compound & symmetry & system & functional & principal EFG component V$_{zz}$ at Be [10²¹ V/m²] & beryllium quadrupole asymmetry parameter & quadrupole coupling of ⁹Be [MHz] & quadrupole resonance frequency of ⁹Be [MHz] \\
\hline
triberyllium diphosphide & P4$_2$/nmc & element: Be & DFT (r2SCAN) & -0.35 & 0.75 & 0.448 & 0.244 \\